DFT results

crystal, space group, case, functional, remark, result
IGZO, #10, "N at an interstitial site (Nᵢ), Ga and Zn ordered in rows, charge 0, spin 1/2, about Cs symmetry, nucleus: Ga with 1 N at 1.91 Å and 4 O at 1.93 to 1.94 Å, 1.91 Å from the atom with the most spin", DD-PBE0 on HSE06 geometries, -, quadrupole coupling eQVzz/h of ⁶⁹Ga -35.0 MHz; net spin on the atom (in its Voronoi cell) 0.001 electrons
α-cristobalite SiO2(101) with 4.9 single silanols per nm², -, "C atom (in C7H14HfN3; bonded to 3 H and N; one of 2 alike) of the adsorbed product of the step O-Hf(C5H5)(NMe2)2* + N2H4 → O-Hf(C5H5)(NMe2)(NHNH2)* + HNMe2 (earlier: HfCp(NMe2)3 binds at O-H and loses NMe2 as HNMe2), coverage 0.61 per nm²", PBEsol ΔSCF on r2SCAN+rVV10 geometries, not checked against measurements; the product may have lower forms, core-level C 1s binding-energy shift (relative to C bonded to 3 H and N in gaseous HfCp(NMe2)3) 0.36 eV
amorphous form of In₂O₃, -, "O atom (bonded to 4 In at 2.10 to 2.48 Å), pristine structure from quench run 5", HSE06 on r2SCAN geometries, such values missed their lab check; a learned potential made the glass, quadrupole coupling C_Q of ¹⁷O -3.18 MHz
HO₂⁻-mediated Si–H bond oxidation of the Si model cluster SiH(SiH₃)(OH)–H in water, -, "1 M etchant, +3 explicit H2O, multi-step oxidation", ωB97M-V/SMD//B3LYP-D4, "this method missed its lab check; probably too high, as this functional overestimates saddles with a long O-O bond", "Gibbs energy of the second transition state relative to the separated reactants (H-O forms, Si-H breaks, O-O breaks and H transfer, 25 °C) 52.8 kJ/mol"
gallium(III) arsenide, -, "He at an interstitial site (Heᵢ), in the energetically most favorable arrangement on its migration route", GGA-PBEsol, the same calculation in r2SCAN missed its lab check, relaxation volume (charge 0) 4.1 Å³
amorphous phase of In-Ga-Zn-O with 5:1:3 cation stoichiometry, -, "In atom (with a share of the trapped electrons; neighbours O at 2.15, 2.17, 2.26 and 2.60 Å; nearest metal Zn at 2.61 Å; 3.01 Å from the defect) at interstitial H (charge -1; as a hydroxyl; nearest metals Zn at 2.4 Å, Zn at 2.5 Å, In at 2.7 Å, In at 3.0 Å and Zn at 3.1 Å)", HSE06 on r2SCAN geometries, "such values missed their lab check, which had only other elements; a learned potential made the glass; it may ionize in a larger cell; metals trap two of the electrons, and in HSE06 such forms are almost never as stable as charge +1", quadrupole coupling C_Q of ¹¹⁵In -306 MHz; field-gradient asymmetry η 0.37
amorphous phase of In-Ga-Zn-O with 3:2:1 cation stoichiometry, -, "O atom (bonded to 2 In and 1 Ga at 1.88 to 2.10 Å), pristine structure from quench run 8", HSE06 on r2SCAN geometries, such values missed their lab check; a learned potential made the glass, quadrupole coupling C_Q of ¹⁷O 4.01 MHz
amorphous phase of In-Ga-Zn-O with 1:4:1 cation stoichiometry, -, "Ga atom (bonded to 4 O; 2.80 Å from the defect) at interstitial H (charge -1; as H on metal; nearest metals In at 1.9 Å, In at 2.1 Å, Ga at 2.8 Å, In at 3.0 Å and Ga at 3.0 Å)", HSE06 on r2SCAN geometries, such values missed their lab check; a learned potential made the glass; usually not the lowest form at this charge, quadrupole coupling C_Q of ⁷¹Ga 11.5 MHz
gas-phase ligand exchange between TiBr₄ and Ga(CH₃)₃ to form Ti(CH₃)Br₃ and Ga(CH₃)₂Br, -, -, PBE0-D3(BJ)//ωB97X-D3(BJ), not checked against measurements, "transition-state enthalpy at 298 K (relative to the separated reactants, singlet path, step 2 of 2) 6.8 kJ/mol"
hydroxylated m-HfO₂(1̄11) slab with 2.3 singly coordinated and 2.3 bridge-bonded OH groups per nm² of surface, -, "W atom (in C10H24N3W; bonded to 3 N, and to 2 O of the surface) of the adsorbed product of the step O-H* + W(NtBu)2(NMe2)2 → O-W(NtBu)2(NMe2)* + HNMe2, surface coverage 0.76 nm⁻²", HSE06 ΔSCF on r2SCAN+rVV10 geometries, not checked against measurements; the product may have lower forms; less sure for a transition metal in a compound, core-level W 4f7/2 binding-energy shift (relative to W bonded to 4 N in gaseous W(NtBu)2(NMe2)2) 0.63 eV
SiO₂ on polar GaN surfaces, -, O atom (bonded to 3 Si at 1.76 to 1.79 Å; 2.4 Å from the defect's centre; 1.3 Å into the amorphous SiO2 from the interface at the N face (000-1) of GaN) at an O vacancy (charge +2; 2.7 Å into the amorphous SiO2 from the interface at the N face (000-1) of GaN) in a stack, PBEsol ΔSCF on HSE06 geometries, atoms' shifts narrowly missed their lab check; one small model of the interface, core-level O 1s binding-energy shift (relative to the same atom without the defect) 2.62 eV; initial-state part of the O 1s shift (relative to the same atom without the defect) 2.92 eV; final-state (screening) part of the O 1s shift (relative to the same atom without the defect) -0.30 eV
clean CoSi₂(111) surface with Si–Co–Si trilayer termination, -, "O atom (bonded to Mo, and to Si of the surface) of intact adsorbed MoOCl4, surface coverage 0.91 nm⁻²", PBEsol ΔSCF on r2SCAN+rVV10 geometries, "its lab check passed, but had no case like this; partly dissociated, with a bond stretched by over 18%; at best metastable, as a reacted form is lower", "core-level O 1s binding energy (from the Fermi level, calibrated to one measured line) 530.20 eV"
Si-O bond breaking by HF₂⁻ in the water-solvated Si(CH₃)₂(OH)-OSi(OH)₃ cluster model of a low-permittivity organosilicate, -, "with 3 extra explicit water molecules and 1 M etchant, via an associative route", ωB97M-V/SMD//B3LYP-D4, "this method missed its lab check; no saddle was found, so a constrained structure stands in for it", electronic energy of the second transition state relative to the separated reactants (Si-O breaks and H transfer) -13.3 kJ/mol
tetragonal (P42/nmc) HfO2 with Ca on 3.12% of the cation sites and Ta on 6.25% of the cation sites, -, "stress-free, one quasi-random Hf29Ta2CaO64 cell", DFT-LDA, "the same calculation in r2SCAN+rVV10 missed its lab check; the tetragonal cell is distorted, and is tetragonal only on average", mean static permittivity (at fixed strain) 28.6; lowest principal static permittivity (at fixed strain) 24.1; middle principal static permittivity (at fixed strain) 30.5; highest principal static permittivity (at fixed strain) 31.1
amorphous form of Ga₂O₃, -, "O atom (bonded to 3 Ga; 3.26 Å from the defect) at an O vacancy holding one H (charge -1; as H on metal; the missing O was bonded to 3 Ga; nearest metals Ga at 1.7 Å, Ga at 1.9 Å, Ga at 2.1 Å, Ga at 3.1 Å and Ga at 3.3 Å)", r²SCAN, such values missed their lab check; a learned potential made the glass; metals trap two of the electrons; includes a lasting rearrangement of the glass, quadrupole coupling C_Q of ¹⁷O 4.95 MHz; field-gradient asymmetry η 0.48
V_O–Se complex near the a-SiO₂/a-InGaZnO₄ interface, -, 1.3 Å from interface 1 on the amorphous InGaZnO₄ side, HSE, one site in one model; shallow levels aren't counted; the passivant doesn't stay bonded at the defect; includes a wider rearrangement of the stack; a more oxidized form may be more stable, stable charge with the Fermi level at the VBM of amorphous InGaZnO4 6 e; stable charge with the Fermi level at the CBM of amorphous InGaZnO4 0.00 e